{"formula": "BaIn", "sg": "Cmcm", "case": "structure optimized with r2SCAN, axes chosen so that b > a > c", "xc": "GGA-PBEsol", "(ρ₀λ)_a, constant mean free path [×10⁻¹⁶ Ω m²]": 46.5, "resistivity–mean free path product for transport along b, constant-λ approximation [×10⁻¹⁶ Ω m²]": 54.7, "product of bulk resistivity and electron mean free path for current along c, with constant mean free path [×10⁻¹⁶ Ω m²]": 54.6, "ρλ (constant λ, from direction-averaged σ) [×10⁻¹⁶ Ω m²]": 51.7}
{"formula": "non-crystalline SiO2 with 4.1 surface OH groups per square nanometer", "case": "reaction [C5H13O2Si]* + Mo(cht)(CO)3 → [C5H13O2Si]Mo(cht)(CO)2* + CO (Mo(cht)(CO)3 = tricarbonyl(cycloheptatriene)molybdenum) at a full inhibitor layer of trimethoxy(propyl)silane (bound by Si(nPr)(OMe)3 + H* → SiC5H13O2* + CH4O; 2.8 per nm²), less one molecule per cell,, 1.45 nm² of surface per supercell", "xc": "ωB97M-V//r2SCAN+rVV10", "remark": "not checked against measurements; from a constrained structure, not a true saddle; one patch of a glass that a learned potential made; the constraint may raise the top; the slab has a lower form", "energy of the transition state with respect to the separated reactants [eV]": 0.96, "ΔE‡ (from the adsorbed state) [eV]": 1.99}
{"formula": "diamond cubic Si", "sg": "Fd-3m", "case": "B on Si's site next to interstitial Mn, charge +1, spin 5/2, about C3v symmetry, nucleus: Mn with 1 B at 2.21 Å and 9 Si at 2.48 to 2.82 Å, part of the defect and with the most spin", "xc": "DD-PBE0 on HSE06 geometries", "remark": "not checked against measurements", "CQ(⁵⁵Mn) [MHz]": -20.4}
{"formula": "SrPb", "sg": "Cmcm", "case": "structure optimized with r2SCAN, axes chosen so that b > a > c", "xc": "LAK", "ballistic conductance per unit area across the (111) plane [×10¹⁵ S/m²]": 0.234}
{"formula": "Si(001)-(2×1) with H on the surrounding sites and one Ge atom in the nearest non-bonded equivalent top-layer site", "case": "reaction Cl* + H* → HCl(g) (recombinative desorption) at neighbouring atoms of two dimers in one row (Si-Cl and Si-H), slab model with a 2.36 nm² lateral cell", "xc": "HSE06-D3(BJ)//r2SCAN+rVV10 with a CCSD(T) cluster correction", "remark": "not checked against measurements", "ΔE(ads. products), pre-desorption reaction energy [eV]": 3.19}
{"formula": "ScAl7N8", "sg": "Cm", "case": "interstitial B atom, ordered alloy", "xc": "HSE", "nearest-neighbour distance dNN of B (neighbour: N), charge +3 [Å]": 1.46, "nearest-neighbour distance dNN of B (neighbour: N), charge +2 [Å]": 1.53, "nearest-neighbour distance dNN of B (neighbour: N), charge +1 [Å]": 1.59, "nearest-neighbour distance dNN of B (neighbour: N), charge -1 [Å]": 1.40, "nearest-neighbour distance dNN of B (neighbour: N), charge -2 [Å]": 1.45, "nearest-neighbour distance dNN of B (neighbour: N), charge -3 [Å]": 1.58}
{"formula": "OsSi", "sg": "Pm-3m", "case": "vacancy-mediated Si self-diffusion jump, jump distance 2.94 Å, fractional displacement (1, 0, 0)", "xc": "r²SCAN", "remark": "not checked against measurements", "saddle-point energy relative to the initial state [eV]": 2.01}
{"formula": "amorphous Si3N4", "case": "one Ne atom, at one cell's bottleneck, in a ring of 5 Si and 5 N atoms, centred 1.18 Å from the nearest atom of the undisturbed glass, closest contact Ne to N 2.20 Å", "xc": "r2SCAN+rVV10", "remark": "a learned potential made the glass; bonds of the glass change", "hop distance over the barrier [Å]": 3.9, "maximum displacement of any glass atom between the initial and final states of the hop [Å]": 0.2, "Em of that single hop from its higher-energy site (coarser settings) [eV]": 1.37, "barrier height of that single hop above the lower of its two minima, at coarser numerical settings [eV]": 1.63}
{"formula": "gaseous SiF2", "case": "p = 10 Pa, p(N2) = 100 Pa", "xc": "unimolecular rate theory on ωB97M(2)//PBE0-D3(BJ)", "remark": "the same calculation in ωB97M-V missed its lab check on main-group rates", "common logarithm of the upper bound to the total one-step unimolecular thermal decomposition rate in s⁻¹ at 100 °C": -79.3, "common logarithm of the upper bound to the total one-step unimolecular thermal decomposition rate in s⁻¹ at 200 °C": -60.5, "common logarithm of the upper bound to the total one-step unimolecular thermal decomposition rate in s⁻¹ at 300 °C": -48.2, "common logarithm of the upper bound to the total one-step unimolecular thermal decomposition rate in s⁻¹ at 400 °C": -39.6}
{"formula": "adsorbate-free Mo (110) facet", "case": "adsorbed product of the step Ru(dmbd)(CO)3 → Ru(dmbd)(CO)2* + CO* (dmbd = 2,3-dimethylbutadiene), surface concentration Γ = 0.89 nm⁻²", "xc": "r2SCAN on r2SCAN+rVV10 geometries", "remark": "the product may have lower forms", "electron work function (EWF) with adsorbate [eV]": 4.13}
{"formula": "Sn adatom on free-standing 1H-WS2 monolayer with a WS_3 vacancy cut from the upper face, one W removed with three of its S neighbours", "case": "saddle-point geometry for through-sheet diffusion", "xc": "r2SCAN+rVV10", "sheet distortion energy (E_dist) [eV]": 2.08}
{"formula": "formation of Zn(CH2)(CH3) and H2 from Zn(CH3)2 and a free H atom via gas-phase abstraction", "xc": "PW6B95-D3(BJ)//ωB97X-D3(BJ)", "heat of reaction ΔH at 298 K [kJ mol⁻¹]": -12.3}
{"formula": "rearrangement of adsorbed Ta(NH2)Cl3 to adsorbed Ta(HCl)(NH)Cl2 on the N-terminated (10-11) surface of ε-TaN", "xc": "RPBE//rev-vdW-DF2", "activation barrier relative to the adsorbed reactant [eV]": 1.47}
{"formula": "bare α-Al2O3(0001)", "case": "W atom (bonded to 4 N, and to 2 O of the surface) of intact adsorbed W(NtBu)2(NMe2)2, coverage 0.73 per nm²", "xc": "r2SCAN ΔSCF on r2SCAN+rVV10 geometries", "remark": "its lab check passed, but had no case like this; its calibration, in a metal, may not carry over; less sure, as electrons probably drifted into a level that the hole pulls down; less sure for a transition metal in a compound", "W 4f7/2 binding energy (referenced to the vacuum level of the adsorbate-free surface, calibrated to one measured line) [eV]": 39.79}
{"formula": "a-In–Ga–Zn–O with cation ratio In:Ga:Zn = 2:3:1", "case": "O atom (bonded to 3 Ga and 1 Zn; to 2 Ga and 1 Zn without the defect; 3.01 Å from the defect) at interstitial H (charge -1; as H on metal; nearest metals Zn at 1.6 Å, Ga at 1.9 Å, Zn at 2.3 Å, Ga at 2.8 Å and Ga at 3.0 Å)", "xc": "r²SCAN", "remark": "such values missed their lab check; a learned potential made the glass; usually not the lowest form at this charge", "¹⁷O NMR quadrupolar coupling parameter C_Q [MHz]": -2.21, "EFG asymmetry parameter η": 0.38}
{"formula": "interstitial O in amorphous In-Ga-Zn-O with an In:Ga:Zn atomic ratio of 3:2:1", "case": "at a site where it rests at charge 0 as a peroxide ion, with O bonded to In at 2.11 Å, In at 2.34 Å, In at 2.56 Å, and O bonded to In at 2.17 Å, In at 2.26 Å, In at 2.31 Å, Fermi level at the conduction band minimum, against ½O2", "xc": "HISS", "remark": "a learned potential made the glass; not checked against measurements, and a related check on crystals missed; one site in one model; includes a lasting rearrangement of the glass", "energy required to form the defect in charge state -2 [eV]": -1.76}
{"formula": "a free-standing (010) film of 6 cation layers cut from monoclinic (P21/c) HfO2", "case": "with 1 NH3 taken up on each face per 26 Å² cell", "xc": "r2SCAN+rVV10", "remark": "not checked against measurements", "relative change in interlayer spacing from the bulk value for cation layers 1 and 2 (layer 1 at the surface, mean of the two faces) [%]": -0.1, "relative change in interlayer spacing from the bulk value for cation layers 2 and 3 (layer 1 at the surface, mean of the two faces) [%]": 0.3, "relative change in interlayer spacing from the bulk value for cation layers 3 and 4 (layer 1 at the surface, mean of the two faces) [%]": -0.2}
{"formula": "surface reaction TiCl4_ad → TiCl3_ad + Cl_ad on Si-precovered, Si-terminated C54-TiSi2(111) (8.8 Si_ad nm⁻²)", "case": "slab area 1.36 × 10⁻¹⁴ cm² per cell", "xc": "rev-vdW-DF2", "remark": "this method missed its lab check on clean surfaces' barriers", "activation barrier relative to the adsorbed reactant [eV]": 0.30, "transition-state energy relative to the gas-phase reactant [eV]": -0.23, "difference in gas-referenced transition-state energy between the covered and clean surfaces (covered − clean) [eV]": 0.29}
{"formula": "InAl7N8", "sg": "Cm", "case": "Bi incorporated on the Al sublattice, ordered alloy, Wyckoff position 2a, coordinated by 4 N at an average distance of 1.91 Å", "xc": "r²SCAN", "no. of unpaired electrons for defect charge +2": 0.0, "no. of unpaired electrons for defect charge +1": 1, "no. of unpaired electrons for defect charge 0": 0.0, "no. of unpaired electrons for defect charge -1": 1, "μ_Bi in the PAW sphere at defect charge state q = +1 [Bohr magnetons]": 0.05, "μ_Bi in the PAW sphere at defect charge state q = -1 [Bohr magnetons]": 0.34}
{"formula": "P21/c HfO2 with 12.5% of the cations replaced by Eu, charge-balanced by O vacancies at 3.12% site concentration", "case": "zero external stress, random alloy modelled by one Hf28Eu4O62 SQS", "xc": "r2SCAN+rVV10", "mean static dielectric constant at fixed strain": 17.4, "lowest eigenvalue of the clamped static dielectric tensor": 14.9, "intermediate principal clamped static permittivity ε^S": 17.9, "largest principal static dielectric constant at fixed strain": 19.3}
{"formula": "an O vacancy in amorphous In-Ga-Zn oxide (In:Ga:Zn = 1:3:2)", "case": "mean over O sites bonded to 2 In + 1 Ga + 1 Zn", "xc": "r²SCAN", "remark": "a learned potential made the glass; not checked against measurements", "energy referenced to the average over O sites, charge +2 [eV]": -0.15}
{"formula": "regular Al-O bond near the a-Al2O3/a-InGaZn4O7 interface", "case": "1.3 Å into the amorphous Al2O3 from interface 2, total charge 0, reaction: among the atoms of Al-O + HF, a step that breaks Ga-O, In-O, Zn-F, Zn-O, O-Al, O-H, Al-O and Al-O and forms In-O, Zn-O, O-Al, O-H, O-Al, Al-O, Al-F and Al-F", "xc": "r2SCAN+rVV10 + transition-state theory with a kT/h prefactor", "remark": "one path at one site in one model; a more direct path may be much lower; more than one step, with one saddle converged; not checked against measurements", "decadic logarithm of the forward rate constant in 1/s, corrected for zero-point energy, at 125 °C": -9.5, "decadic logarithm of the forward rate constant in 1/s, corrected for zero-point energy, at 400 °C": -0.1, "log10 of the backward rate constant in s⁻¹, including ZPE correction, at 125 °C": -4.3, "log10 of the backward rate constant in s⁻¹, including ZPE correction, at 400 °C": 3.0}
{"formula": "4H-SiC", "case": "interstitial Co atom, 4H polytype, charge +1, spin 1, about C3v symmetry, nucleus: Si with 4 C at 1.87 to 1.88 Å, 3.96 Å from the atom with the most spin, mean of 3 alike", "xc": "r2SCAN on HSE06 geometries", "Voronoi spin population of the atom [electrons]": 0.018}
{"formula": "clean (10-10) surface of AlN", "case": "surface N atom (bonded to 3 Al, and to Hf of the adsorbate; 0.2 Å above the adsorbate-free surface's top heavy atom) beside the adsorbed product of the step Hf(NMe2)4 → Hf(NMe2)3* + NMe2*, surface concentration Γ = 1.08 nm⁻²", "xc": "r2SCAN ΔSCF on r2SCAN+rVV10 geometries", "remark": "its lab check passed, but had no case like this; the product may have lower forms", "N 1s binding energy (referenced to the vacuum level of the adsorbate-free surface, calibrated to one measured line) [eV]": 401.30, "N 1s CLS relative to the substrate component [eV]": 0.20, "initial-state contribution to the N 1s core-level shift relative to the substrate peak [eV]": 0.51, "relaxation contribution to the N 1s chemical shift with respect to the substrate peak [eV]": -0.31}